Calculated properties

| crystal | space group | case | theory | remark | result |
|---|---|---|---|---|---|
| trigonal TaCo2P2 | No. 164 | - | PET-OMat-S (machine-learned potential) | - | elastic constant C44 104.5 GPa; Poisson's ratio (Hill average) 0.307; longitudinal speed of sound in a polycrystal 5.891 km/s; transverse speed of sound in a polycrystal 3.111 km/s; elastic Debye temperature 437.5 K |
| trigonal Hf2Sn3S10 | No. 164 | +1.8% shear deformation between [11-20] and [0001] | rVV10 | without LO-TO splitting | highest zone-center phonon frequency 337 cm⁻¹ |
| Ruddlesden-Popper Ba2SnO4 | - | +3% shear deformation between [001] and [100] | PBEsol | - | lowest optical phonon at the zone centre (negative if imaginary) 86.56 cm⁻¹ |
| rhombohedral HgGa4P4Te | No. 160 | (0001) plane strained biaxially by -3.6%, remaining dimensions unchanged | r²SCAN | - | mean distance to the nearest neighbour 2.359 Å; shortest distance from Ga to its first shell of neighbours 2.324 Å; longest distance from Ga to its first shell of neighbours 2.579 Å |